Computed values

| Compound | Symmetry | Case | Functional | Result |
|---|---|---|---|---|
| wurtzite ZnO | P63mc | vacancy of Zn, charge 0, spin 1, about Cs symmetry, nucleus: O with 3 Zn at 2.00 to 2.01 Å, with the most spin, mean of 2 alike | HSE06 hybrid DFT | spin-up minus spin-down p occupation in the atom's PAW sphere 0.675 electrons |
| gas-phase reaction PCl2 → PCl + Cl | - | - | PBE0-D3(BJ) | reactant P-Cl distance to the leaving group 2.034 Å; sum of Wiberg-Mayer bond orders to the leaving ligand 1.05; relaxed force constant (1/compliance constant) of the scissile bond 269 N/m; Bader charge of the leaving ligand in the reactant -0.56 e; unrelaxed electronic dissociation energy 334 kJ mol⁻¹ |